YAG (yttrium aluminum garnet), iron atom occupying an aluminum lattice site (FeAl), on the 24d site with 4 O neighbours at a mean 1.77 Å
functional: r²SCAN
Fe local moment for q = +3 (PAW sphere): 1.39 Bohr magnetons
Fe local moment for q = +2 (PAW sphere): 2.39 Bohr magnetons
Fe local moment for q = +1 (PAW sphere): 3.22 Bohr magnetons
Fe local moment for q = 0 (PAW sphere): 3.98 Bohr magnetons
Fe local moment for q = -1 (PAW sphere): 3.52 Bohr magnetons
Fe local moment for q = -2 (PAW sphere): 3.00 Bohr magnetons